According to r2SCAN+rVV10, a C atom (in C3NiO3; bonded to O and Ni; one of 3 alike) of the adsorbed product of the step Ni(CO)4 → Ni(CO)3* + CO* on pristine copper (111) substrate (coverage 1.14 per nm²) (remark: the product may have lower forms) has a d(C–O) of 1.15 angstrom, a d(C–Ni) of 1.78 angstrom and a height h above the top non-H atom of the adsorbate-free slab of 2.6 angstrom.

At the RPBE at r2SCAN's lattice level, C on O's site next to Sc on Hf's site in HfZrO4 (Pc) (polar orthorhombic phase, Hf and Zr in alternate (001) planes, charge +2, at a 3-fold site of O, C1 symmetry) shows a length of the shortest C–O bond at the defect center of 1.367 angstrom.

According to r2SCAN+rVV10, a C atom (in C2HCoO2; bonded to O and Co; one of 2 alike) of the adsorbed product of the step Si-H* + CoCp(CO)2 → Si-Co(CO)2* + CpH on dimerized Si(100) (2×1) with a monolayer of H, one on each dimer atom (coverage 0.85 per nm²) (remark: the product may have lower forms) has a d(C–O) of 1.15 angstrom, a d(C–Co) of 1.76 angstrom and a height h above the top non-H atom of the adsorbate-free slab of 1.8 angstrom.

At the r2SCAN+rVV10 level, a C atom (in C2H3O2; bonded to 2 O and C) of reacted acetic acid (split into C2H3O2 (on Si) and H (on N)) on clean β-Si$_3$N$_4$(10$\bar{1}$0) surface (coverage 0.76 per nm²) (remark: other products may be lower) shows a d(C–O) of 1.28 angstrom, a d_C-C of 1.48 angstrom and a height h above the top non-H atom of the adsorbate-free slab of 2.6 angstrom.

According to r2SCAN+rVV10, a C atom (bonded to O and 2 C, and to Ta of the surface) of intact adsorbed acetone on clean, distorted cubic TaN(100) surface (coverage 0.65 per nm²) (remark: the thin slab distorts; the surface is metastable, as it has a lower form) has a d(C–O) of 1.49 angstrom, a d_C-C of 1.52 angstrom, a C–Ta bond length to the surface of 2.29 angstrom and a height h above the top non-H atom of the adsorbate-free slab of 1.6 angstrom.

According to r2SCAN+rVV10, a C atom (in C9H9O3Ru; bonded to O and Ru) of the adsorbed product of the step Ru(dmbd)(CO)3 → C9H9O3Ru* + H* (Ru(dmbd)(CO)3 dissociates at a C-H bond of one of the diene's methyls; dmbd = 2,3-dimethylbutadiene) on Pt(111), with a quarter layer of O in fcc hollows (2×2) (coverage 0.94 per nm²) (remark: the program warned about the relaxation's electronic state; the product may have lower forms) has a d(C–O) of 1.14 angstrom, a d(C–Ru) of 1.86 angstrom and a height h above the top non-H atom of the adsorbate-free slab of 2.6 angstrom.

According to r2SCAN+rVV10, a C atom (in C5CrO5; bonded to O and Cr; one of 5 alike) of the adsorbed product of the step Cr(CO)6 → Cr(CO)5* + CO on hydroxylated α-Al$_2$O$_3$(0001) surface with 15.3 bridging OH groups per nm² (coverage 0.73 per nm²) (remark: the product may have lower forms) has a d(C–O) of 1.15 angstrom, a d(C–Cr) of 1.90 angstrom and a height h above the top non-H atom of the adsorbate-free slab of 2.5 angstrom.

At the PBEsol at r2SCAN's lattice level, a nearest-neighbor C$_{\mathrm{O}}$–Zr$_{\mathrm{Hf}}$ pair in orthorhombic hafnium(IV) oxide (HfO$_2$) (Pca2$_1$) (charge +1, at a 4-fold site of O, C1 symmetry) shows a carbon–oxygen bond distance in the defect center of 1.430 angstrom.